Calculated properties

With ωB97M-V/SMD//B3LYP-D4 with no outer waters, we obtain for the monocation [Hg(C$_{3}$H$_{4}$N$_{2}$)(OH)(H$_{2}$O)]⁺ in water solution (T-shaped, singlet, ligand bound by 1 ring N, protonated at ring N; ligand, in any protonation state: pyrazole) a Wiberg bond index (WBI) for Hg–N(ligand ring) of 0.37 and a WBI of the Hg–O(hydroxide) bond of 0.48.